DFT results

formula; symmetry; system; experiment; method; remark; result
scandium zinc gallium carbide Sc6ZnGaC2; Fm-3m; -; -; r2SCAN; -; formation energy per atom -0.64 eV per atom
copper hafnium oxide Cu2HfO5; P2_1; -; -; r2SCAN+U; -; "theoretical density 7.48 g/cc; energy relative to competing phases 193 meV atom⁻¹"
Bi2CaO6Si; P2_1/c; -; -; r2SCAN; -; mean atomic volume 14.4 Å3/atom
calcium magnesium telluride CaMg4Te5; I4/mmm; -; -; r2SCAN+rVV10; -; "theoretical density 4.72 g/cc; energy relative to competing phases 53 meV atom⁻¹; cohesive energy 3.36 eV per atom"
bismuth telluride Bi2Te; P-3m1; -; -; r2SCAN+rVV10; -; "theoretical density 8.63 g/cc; energy relative to competing phases 5 meV atom⁻¹; cohesive energy 2.68 eV per atom; DOS at EF 0.04 per eV per atom"
intermetallic TaMoMn4Al2; P4/mmm; -; -; PBEsol; -; net magnetic moment μ 0.37 μB/atom
Tl2Hg2Te3; R-3m; -; -; r2SCAN; -; "theoretical density 8.10 g/cc; energy relative to competing phases 52 meV atom⁻¹; cohesive energy 1.92 eV per atom; DOS at EF 0.09 per eV per atom"
GdY3RuCl5; P1; -; -; r2SCAN+U; the magnetic order is undecided; "maximum on-site magnetic moment 7.04 μB; magnetisation μ0M 0.15 T"
Al5N2O14Ta2V3; P1; -; -; HSE06; -; formation energy per atom -2.68 eV per atom
monoclinic C2Sr; -; -; C2Sr (I4/mmm): formation enthalpy = -18 kcal/mol (298 K); the RPA on formation and cohesion (on r2SCAN's orbitals); -; "formation energy E_f at the RPA level -0.24 eV per atom; atomisation energy per atom within the random phase approximation (RPA) 5.49 eV per atom"
CaFeNiO6Y; Pc; -; -; r2SCAN+U; -; min(E_non-FM) − EFM 54 meV per magnetic atom
iron nickel silicide Fe11Ni9Si12; Amm2; double counting: fixed, bands: r2scan, kelvin: 600; -; r2SCAN+DMFT at 600 K with a fixed double counting, paramagnetic; -; "DMFT gap in the paramagnetic phase 0.0 eV; maximum instantaneous local moment along a single axis (DMFT) 1.89 μB"
vanadium molybdenum sulfide V4MoS4; I4/m; -; -; r2SCAN; -; mean atomic volume 15.0 Å3/atom
intermetallic Co3Ni; Pm-3m; double counting: fixed, bands: r2scan, kelvin: 600; -; r2SCAN+DMFT at 600 K with a fixed double counting, paramagnetic; -; "DMFT gap in the paramagnetic phase 0.0 eV; largest PM-state long-lived site magnetic moment along one axis calculated with DMFT 0.70 μB"
Ge2LaO24Sr7V6; R-3m; -; -; r2SCAN; -; net magnetic moment μ 0.17 μB/atom
bismuth magnesium oxide Bi2Mg2O5; Pnma; spin-restricted; -; r2SCAN+U+rVV10; -; formation energy per atom -2.03 eV per atom